DFT results

DFT-r2SCAN predicts that Re2P (space group Pnma) (r2SCAN structure, axes b < a < c) has a G/A (ballistic) across (001) of 0.602 ×10¹⁵ S/m², a G/A (ballistic) across (100) of 0.504 ×10¹⁵ S/m², a G/A (ballistic) across (010) of 0.581 ×10¹⁵ S/m², a G/A (ballistic) across (110) of 0.550 ×10¹⁵ S/m², a G/A (ballistic) across (101) of 0.541 ×10¹⁵ S/m² and a G/A (ballistic) across (011) of 0.596 ×10¹⁵ S/m².

DFT-HSE06 predicts that Pd5Cu5B2 (space group No. 216) (r²SCAN geometry) has a G/A (ballistic) across (001) of 0.290 ×10¹⁵ S/m², a G/A (ballistic) across (110) of 0.308 ×10¹⁵ S/m² and a G/A (ballistic) across (111) of 0.311 ×10¹⁵ S/m².

r²SCAN + spin-orbit coupling predicts that CaAuSn (space group No. 44) (crystal structure from r²SCAN, cell edges a, b, c in order of increasing length) has a G/A (ballistic) across (001) of 0.206 ×10¹⁵ S/m², a G/A (ballistic) across (100) of 0.235 ×10¹⁵ S/m², a G/A (ballistic) across (010) of 0.335 ×10¹⁵ S/m², a G/A (ballistic) across (110) of 0.280 ×10¹⁵ S/m², a G/A (ballistic) across (101) of 0.225 ×10¹⁵ S/m² and a G/A (ballistic) across (011) of 0.303 ×10¹⁵ S/m².

DFT-HSE06 predicts that shandite-type Pd3Pb2Se2 (r²SCAN geometry) has a G/A (ballistic) across (0001) of 0.150 ×10¹⁵ S/m², a G/A (ballistic) across (10-10) of 0.164 ×10¹⁵ S/m², a G/A (ballistic) across (11-20) of 0.163 ×10¹⁵ S/m² and a G/A (ballistic) across (10-11) of 0.161 ×10¹⁵ S/m².

DFT-HSE06 predicts that SrAuCd (space group No. 62) (relaxed using the r2SCAN functional, b the shortest axis and c the longest) has a G/A (ballistic) across (111) of 0.445 ×10¹⁵ S/m².

LAK gives LuPdAl (space group P-62m) (remark: not checked against measurements; the lattice has imaginary phonons at 295 K in one or more functionals) a G/A (ballistic) across (0001) of 0.748 ×10¹⁵ S/m², a G/A (ballistic) across (10-10) of 0.453 ×10¹⁵ S/m², a G/A (ballistic) across (11-20) of 0.460 ×10¹⁵ S/m², a G/A (ballistic) across (10-11) of 0.749 ×10¹⁵ S/m² and a ⟨G/A⟩ in the ballistic limit, averaged over all plane normals of 0.620 ×10¹⁵ S/m².

DFT-r2SCAN predicts that Al4Ca (space group No. 139) (r²SCAN geometry) has a G/A (ballistic) across (001) of 0.257 ×10¹⁵ S/m², a G/A (ballistic) across (100) of 0.446 ×10¹⁵ S/m², a G/A (ballistic) across (110) of 0.449 ×10¹⁵ S/m², a G/A (ballistic) across (101) of 0.425 ×10¹⁵ S/m² and a G/A (ballistic) across (111) of 0.438 ×10¹⁵ S/m².

LAK gives CaGaN (space group No. 129) (r²SCAN geometry) a G/A (ballistic) across (001) of 0.121 ×10¹⁵ S/m², a G/A (ballistic) across (100) of 0.362 ×10¹⁵ S/m², a G/A (ballistic) across (110) of 0.373 ×10¹⁵ S/m², a G/A (ballistic) across (101) of 0.329 ×10¹⁵ S/m² and a G/A (ballistic) across (111) of 0.356 ×10¹⁵ S/m².

DFT-HSE06 gives Nb2GaC MAX phase (space group P63/mmc) (r2SCAN structure) a G/A (ballistic) across (0001) of 0.342 ×10¹⁵ S/m², a G/A (ballistic) across (10-10) of 0.629 ×10¹⁵ S/m², a G/A (ballistic) across (11-20) of 0.627 ×10¹⁵ S/m² and a G/A (ballistic) across (10-11) of 0.624 ×10¹⁵ S/m².

DFT-PBEsol gives LuNi2Ge2 (space group No. 139) (r²SCAN geometry) a G/A (ballistic) across (001) of 0.786 ×10¹⁵ S/m², a G/A (ballistic) across (100) of 0.643 ×10¹⁵ S/m², a G/A (ballistic) across (110) of 0.623 ×10¹⁵ S/m², a G/A (ballistic) across (101) of 0.689 ×10¹⁵ S/m² and a G/A (ballistic) across (111) of 0.651 ×10¹⁵ S/m².

r²SCAN + spin-orbit coupling predicts that FeB-type HfSi (space group Pnma) (remark: not checked against measurements) has a G/A (ballistic) across (111) of 0.192 ×10¹⁵ S/m² and a ⟨G/A⟩ in the ballistic limit, averaged over all plane normals of 0.187 ×10¹⁵ S/m².

DFT-HSE06 gives TiPtSi (space group No. 62) (relaxed using the r2SCAN functional, b the shortest axis and c the longest) a G/A (ballistic) across (001) of 0.0557 ×10¹⁵ S/m², a G/A (ballistic) across (100) of 0.0428 ×10¹⁵ S/m², a G/A (ballistic) across (010) of 0.0643 ×10¹⁵ S/m², a G/A (ballistic) across (110) of 0.0598 ×10¹⁵ S/m², a G/A (ballistic) across (101) of 0.0467 ×10¹⁵ S/m² and a G/A (ballistic) across (011) of 0.0628 ×10¹⁵ S/m².

DFT-r2SCAN gives Hf2Ni3Si4 (space group No. 64) (r2SCAN-optimized geometry with lattice parameters a < c < b) a G/A (ballistic) across (001) of 0.384 ×10¹⁵ S/m², a G/A (ballistic) across (100) of 0.452 ×10¹⁵ S/m², a G/A (ballistic) across (010) of 0.242 ×10¹⁵ S/m², a G/A (ballistic) across (110) of 0.440 ×10¹⁵ S/m², a G/A (ballistic) across (101) of 0.429 ×10¹⁵ S/m² and a G/A (ballistic) across (011) of 0.365 ×10¹⁵ S/m².

r²SCAN + spin-orbit coupling gives Sr4Bi3 (space group I-43d) (r2SCAN structure) (remark: without dispersion, so weakly bound layers or chains may lie too far apart) a G/A (ballistic) across (001) of 0.0966 ×10¹⁵ S/m², a G/A (ballistic) across (110) of 0.0993 ×10¹⁵ S/m² and a G/A (ballistic) across (111) of 0.102 ×10¹⁵ S/m².

DFT-r2SCAN predicts that HfPtAl (space group No. 189) (r²SCAN geometry) has a G/A (ballistic) across (0001) of 0.658 ×10¹⁵ S/m², a G/A (ballistic) across (10-10) of 0.326 ×10¹⁵ S/m², a G/A (ballistic) across (11-20) of 0.319 ×10¹⁵ S/m² and a G/A (ballistic) across (10-11) of 0.595 ×10¹⁵ S/m².

DFT-PBEsol predicts that C15 NaPt2 (space group No. 227) (r²SCAN geometry) has a G/A (ballistic) across (001) of 0.574 ×10¹⁵ S/m², a G/A (ballistic) across (110) of 0.568 ×10¹⁵ S/m² and a G/A (ballistic) across (111) of 0.524 ×10¹⁵ S/m².

DFT-r2SCAN predicts that ZrAu4 (space group No. 62) (relaxed using the r2SCAN functional, b the shortest axis and c the longest) has a G/A (ballistic) across (111) of 0.379 ×10¹⁵ S/m².

DFT-r2SCAN gives theta-Ni2Si (space group P63/mmc) (r2SCAN structure) (remark: the lattice has imaginary phonons at 295 K in one or more functionals) a G/A (ballistic) across (0001) of 0.855 ×10¹⁵ S/m², a G/A (ballistic) across (10-10) of 0.977 ×10¹⁵ S/m², a G/A (ballistic) across (11-20) of 0.961 ×10¹⁵ S/m² and a G/A (ballistic) across (10-11) of 0.931 ×10¹⁵ S/m².

DFT-r2SCAN gives beta-Sr2GeN2 (crystal structure from r²SCAN, cell edges a, b, c in order of increasing length) (remark: its Fermi surface is small, so slight doping could change this greatly) a G/A (ballistic) across (111) of 0.0306 ×10¹⁵ S/m².

LAK gives V3CP (space group No. 63) (r2SCAN-optimized geometry with lattice parameters a < c < b) a G/A (ballistic) across (111) of 0.688 ×10¹⁵ S/m².

DFT-PBEsol predicts that LaOsGe3 (space group No. 107) (r²SCAN geometry) has a G/A (ballistic) across (001) of 0.469 ×10¹⁵ S/m², a G/A (ballistic) across (100) of 0.319 ×10¹⁵ S/m², a G/A (ballistic) across (110) of 0.311 ×10¹⁵ S/m², a G/A (ballistic) across (101) of 0.356 ×10¹⁵ S/m² and a G/A (ballistic) across (111) of 0.333 ×10¹⁵ S/m².

DFT-PBEsol gives InTe (space group Fm-3m) (r2SCAN structure) (remark: without dispersion, so weakly bound layers or chains may lie too far apart) a G/A (ballistic) across (001) of 0.563 ×10¹⁵ S/m², a G/A (ballistic) across (110) of 0.637 ×10¹⁵ S/m² and a G/A (ballistic) across (111) of 0.662 ×10¹⁵ S/m².

DFT-PBEsol predicts that D022 VNi3 (space group I4/mmm) (r2SCAN structure) has a G/A (ballistic) across (001) of 0.645 ×10¹⁵ S/m², a G/A (ballistic) across (100) of 0.613 ×10¹⁵ S/m², a G/A (ballistic) across (110) of 0.651 ×10¹⁵ S/m², a G/A (ballistic) across (101) of 0.615 ×10¹⁵ S/m² and a G/A (ballistic) across (111) of 0.651 ×10¹⁵ S/m².

r²SCAN + spin-orbit coupling gives La3Ni2B2N3 (space group No. 139) (r²SCAN geometry) a G/A (ballistic) across (001) of 0.284 ×10¹⁵ S/m², a G/A (ballistic) across (100) of 0.597 ×10¹⁵ S/m², a G/A (ballistic) across (110) of 0.585 ×10¹⁵ S/m², a G/A (ballistic) across (101) of 0.588 ×10¹⁵ S/m² and a G/A (ballistic) across (111) of 0.581 ×10¹⁵ S/m².

DFT-HSE06 gives vanadium metal (space group No. 229) (remark: not checked against measurements; this method has a lower state, which isn't used) a G/A (ballistic) across (001) of 2.16 ×10¹⁵ S/m², a G/A (ballistic) across (110) of 2.06 ×10¹⁵ S/m², a G/A (ballistic) across (111) of 2.06 ×10¹⁵ S/m² and a ⟨G/A⟩ in the ballistic limit, averaged over all plane normals of 2.09 ×10¹⁵ S/m².

DFT-r2SCAN predicts that LaRu3B2 (space group No. 191) (r²SCAN geometry) has a G/A (ballistic) across (0001) of 0.751 ×10¹⁵ S/m², a G/A (ballistic) across (10-10) of 0.631 ×10¹⁵ S/m², a G/A (ballistic) across (11-20) of 0.629 ×10¹⁵ S/m² and a G/A (ballistic) across (10-11) of 0.762 ×10¹⁵ S/m².

DFT-r2SCAN gives NbVP (space group No. 62) (relaxed using the r2SCAN functional, b the shortest axis and c the longest) a G/A (ballistic) across (001) of 0.576 ×10¹⁵ S/m², a G/A (ballistic) across (100) of 0.731 ×10¹⁵ S/m², a G/A (ballistic) across (010) of 0.619 ×10¹⁵ S/m², a G/A (ballistic) across (110) of 0.649 ×10¹⁵ S/m², a G/A (ballistic) across (101) of 0.672 ×10¹⁵ S/m² and a G/A (ballistic) across (011) of 0.613 ×10¹⁵ S/m².

DFT-HSE06 gives SrPb (space group Cmcm) (r2SCAN structure, axes c < a < b) a G/A (ballistic) across (001) of 0.233 ×10¹⁵ S/m², a G/A (ballistic) across (100) of 0.195 ×10¹⁵ S/m², a G/A (ballistic) across (010) of 0.139 ×10¹⁵ S/m², a G/A (ballistic) across (110) of 0.195 ×10¹⁵ S/m², a G/A (ballistic) across (101) of 0.226 ×10¹⁵ S/m² and a G/A (ballistic) across (011) of 0.223 ×10¹⁵ S/m².

LAK gives Rh2As (space group No. 225) (r²SCAN geometry) a G/A (ballistic) across (001) of 0.749 ×10¹⁵ S/m², a G/A (ballistic) across (110) of 0.711 ×10¹⁵ S/m² and a G/A (ballistic) across (111) of 0.724 ×10¹⁵ S/m².

DFT-HSE06 gives 6R-calcium disilicide (space group No. 166) (remark: not checked against measurements) a G/A (ballistic) across (0001) of 0.0940 ×10¹⁵ S/m², a G/A (ballistic) across (10-10) of 0.166 ×10¹⁵ S/m², a G/A (ballistic) across (11-20) of 0.165 ×10¹⁵ S/m², a G/A (ballistic) across (10-11) of 0.167 ×10¹⁵ S/m² and a ⟨G/A⟩ in the ballistic limit, averaged over all plane normals of 0.152 ×10¹⁵ S/m².

DFT-HSE06 gives MoCo2B4 (space group No. 71) (crystal structure from r²SCAN, cell edges a, b, c in order of increasing length) a G/A (ballistic) across (111) of 0.581 ×10¹⁵ S/m².

DFT-r2SCAN gives C15 Al2Y (r²SCAN geometry) a G/A (ballistic) across (001) of 0.421 ×10¹⁵ S/m², a G/A (ballistic) across (110) of 0.429 ×10¹⁵ S/m² and a G/A (ballistic) across (111) of 0.424 ×10¹⁵ S/m².